DFT results

With GGA-PBEsol, we obtain for Ga4Al3P6As in R3m (+0.5% biaxial strain in the (10-10) plane) (remark: doubtful) a CBM effective mass of 0.37 m_e.

With DFT-LDA, we obtain for BaSr2Lu2O6 in I4/mmm (on the lattice of BaSr2Sc2O6) a CBM effective mass of 1.03 m_e.

With HSE, we obtain for indium orthovanadate in I4_1/a (shear strain of +3% between the [100] and [001] directions) a CBM effective mass of 1.01 m_e.

With GGA-PBEsol, we obtain for RbTe in Pbam (+1.6% uniaxial strain along [100]) (remark: doubtful) a CBM effective mass of 0.76 m_e.